Calculated properties

| Compound | Symmetry | Case | Functional | Computed band gap [eV] |
|---|---|---|---|---|
| CaLaRu2Sn2 | P4mm | +1.5% biaxial strain in the (001) plane | mBEEF | 0.00 |